Computed values

DFT (PBE) gives the SrPdCdGa2 (100) surface [No. 129] (6.6 Å film) (remark: doubtful) a density of states within about 0.2 eV of the Fermi energy of 0.553 states/eV per atom. DFT (PBEsol) predicts that the ScTaC2 (11-20) surface [No. 166] (6.3 Å film) has a density of states within about 0.2 eV of the Fermi energy of 0.205 states/eV per atom. DFT-LDA gives the beta-tungsten diphosphide (010) surface (22.2 Å film) a density of states within about 0.2 eV of the Fermi energy of 0.289 states/eV per atom. LDA (VWN) predicts that the AuZr2 (001) surface [No. 139] (17.1 Å film) has a density of states within about 0.2 eV of the Fermi energy of 1.024 states/eV per atom.